DFT results

| formula | space group | functional | volume per atom [Å3/atom] |
|---|---|---|---|
| LaCu2NaP2 | No. 164 | DFT-PBEsol | 18.7 |